| Crystal | Symmetry | Case | Method | Remark | Result | lab value |
|---|---|---|---|---|---|---|
| ordered Mg<sub>0.5</sub>Zn<sub>0.5</sub>O(010) surface | C2/m, no. 12 | 7.5 Å film | PBEsol | - | mean distance to the closest neighbouring atom 2.037 Å; film thickness (nucleus to nucleus) 5.997 Å; closest atom–atom distance 1.971 Å | - |
| PdSb<sub>2</sub>(001) surface | C2/c, no. 15 | 6.0 Å film | PBEsol | - | mean distance to the closest neighbouring atom 2.667 Å; film thickness (nucleus to nucleus) 4.659 Å; closest atom–atom distance 2.580 Å | - |
| Hf<sub>2</sub>S<sub>2</sub>Se<sub>4</sub>Zr | Cm, no. 8 | freestanding sheet, 1 layer | LDA | - | computed VBM–CBM gap 0.42 eV | - |
| InAlO3 | R32 | S substituting for O (next to 2 Al and 2 In), 1 in 24 | r2SCAN | - | lattice parameter a 5.242 Å; c-axis length 13.80 Å; average distance from the dopant site to its 4 nearest neighbors 2.277 Å; volumetric strain based on volume per atom 3.531 % | - |
| AlBN<sub>2</sub>(11-20) surface | P3m1, no. 156 | 10.0 Å film | HSE06@PBE | - | ionization energy 5.87 eV | - |
| α-GeTe(11-20) surface | - | 12.7 Å film | MS2 | - | electron affinity (EA) 4.21 eV | GeTe (R3m): electron affinity 4.2 eV (2e+20 carriers per cm³, from Al-Al2O3-GeTe junction, tunnelling) |
| zinc-blende InP | F-43m, no. 216 | In<sub>P</sub><sup>0</sup>, 32-atom cell, In-rich | MACE-MPA-0 (machine-learned potential) | - | formation energy E<sub>f</sub> 1.25 eV | - |
| AlGaPSb | - | (11-20)-oriented film, about 8 Å thick (on the ordered crystal's own axes) | HSE06@PBE | - | computed VBM–CBM gap 1.74 eV | - |
| hexagonal Cl<sub>3</sub>La(0001) surface | P6<sub>3</sub>/m, no. 176 | 8.7 Å film | PW91 | doubtful: it includes the strain energy of another functional's geometry | specific surface energy 0.28 J m-2 | - |
| Ag<sub>2</sub>CdLi | Fm-3m, no. 225 | - | PBE | - | enthalpy of formation -0.19 eV/atom | - |
| CaHfSi<sub>2</sub>(010) surface | Amm2, no. 38 | 6.0 Å film | MACE-MPA-0 (machine-learned potential) | - | specific surface energy 1.36 J m-2 | - |
| MgPbS<sub>2</sub>(010) surface | Pmmn, no. 59 | 14.2 Å film | HSE06@PBE | - | electron affinity (EA) 3.03 eV | - |
| β-GaSe | P63/mmc | sheet, 3 layers | r2SCAN | - | ionization energy 5.57 eV | GaSe (phase not stated): ionisation energy 5.4 eV |
| ordered Sn<sub>0.5</sub>Si<sub>0.5</sub>C | P6<sub>3</sub>mc, no. 186 | Si<sub>Sn</sub><sup>0</sup>, 32-atom cell | PBE+rVV10L | - | computed largest energy gap near the Fermi level 1.084 eV; computed HOMO-LUMO gap 1.084 eV | - |
| Mo<sub>6</sub>S<sub>8</sub>Sn Chevrel phase | - | Se<sub>S</sub> (3-fold site), 6.25% Se | GFN1-xTB (tight binding) | - | mean density of states in a window of roughly ±0.4 eV centred on E<sub>F</sub> 0.602 states/eV per atom | - |
| AlGaN<sub>6</sub>Sc<sub>4</sub>(010) surface | C2/m, no. 12 | 13.8 Å film | r2SCAN0 | - | ionization energy 4.19 eV | - |